Within PBEsol, Cs2AgAs (space group Cmcm) (+4.5% biaxial strain in the (001) plane, other dimensions held) is found to have a softest optical mode frequency at q = 0 (negative if unstable) of 30.91 cm⁻¹.
Within PBEsol, the calcium lanthanum niobium oxide Ca2LaNbO6 (space group #12) is found to have a softest optical mode frequency at q = 0 (negative if unstable) of -55.42 cm⁻¹, a mean high-frequency relative permittivity of 4.750 and a long-wavelength index of refraction (isotropic average) of 2.179.
Within optPBE-vdW, PtPd3 intermetallic (space group #65) is found to have a softest optical mode frequency at q = 0 (negative if unstable) of 95.68 cm⁻¹.
the magnesium zinc oxide MgZnO2 (space group #160) (pressure: 4 GPa) was studied in r2SCAN, where its softest optical mode frequency at q = 0 (negative if unstable) equals 116.5 cm⁻¹, its mean high-frequency relative permittivity equals 3.451 and its long-wavelength index of refraction (isotropic average) equals 1.858.
the cesium potassium copper arsenide CsK2Cu3As2 (space group #166) was studied in PBEsol, where its softest optical mode frequency at q = 0 (negative if unstable) equals 53.16 cm⁻¹.
Within HSE06, the silver cadmium gallium telluride AgCd2GaTe4 (space group #121) is found to have a softest optical mode frequency at q = 0 (negative if unstable) of 35.29 cm⁻¹.
the lead tin telluride PbSnTe2 (space group #160) (uniaxially strained by +2.4% along [1-100]) was studied in LDA, where its softest optical mode frequency at q = 0 (negative if unstable) equals 48.39 cm⁻¹.
the lithium fluoride LiF (space group #194) was studied in r²SCAN+D3(BJ)-ATM, where its softest optical mode frequency at q = 0 (negative if unstable) equals 250.0 cm⁻¹, its mean high-frequency relative permittivity equals 1.867, its long-wavelength index of refraction (isotropic average) equals 1.366 and its linear birefringence (e-ray index minus o-ray index) equals 0.004. Measurements on LiF (cubic, Fm-3m) find a refractive index of 1.3921 (single crystal, at 589 nm, 298 K). Measurements on LiF (phase not stated) find an electronic permittivity of 1.92 (square of refractive index, labelled sodium D line).
CaYLiS3 (space group C2/m) was studied in PBEsol, where its softest optical mode frequency at q = 0 (negative if unstable) equals 89.93 cm⁻¹, its mean high-frequency relative permittivity equals 6.084 and its long-wavelength index of refraction (isotropic average) equals 2.467.
Within r2SCAN, the barium scandium copper telluride BaScCuTe3 (space group #11) is found to have a softest optical mode frequency at q = 0 (negative if unstable) of 35.89 cm⁻¹, an isotropic average of the lattice thermal conductivity tensor at 300 K of 1.082 W/(m K) and an average lattice thermal conductivity of the isotopically pure crystal at 300 K of 1.086 W/(m K).
Within PET-OMat-S (machine-learned potential), the copper scandium selenide CuScSe2 (space group #123) is found to have a softest optical mode frequency at q = 0 (negative if unstable) of -73.77 cm⁻¹.
Within HSE06, CaCu5-type SrPt5 ((10-10) biaxial strain, ε = -1.2%) is found to have a softest optical mode frequency at q = 0 (negative if unstable) of 66.25 cm⁻¹.
Within LDA, Be2Nb intermetallic (space group #191) is found to have a softest optical mode frequency at q = 0 (negative if unstable) of 424.0 cm⁻¹.
Within HSE06, the strontium manganese cobalt phosphide SrMnCoP2 (space group #119) (fixed SrMnIrP2 cell) is found to have a softest optical mode frequency at q = 0 (negative if unstable) of 97.62 cm⁻¹.
RuIrGeSi (space group #65) was studied in SevenNet-l3i5 (machine-learned potential), where its softest optical mode frequency at q = 0 (negative if unstable) equals -47.10 cm⁻¹.
SnGe4Si (space group Imm2) (at 3 GPa) was studied in PBEsol, where its softest optical mode frequency at q = 0 (negative if unstable) equals 52.11 cm⁻¹.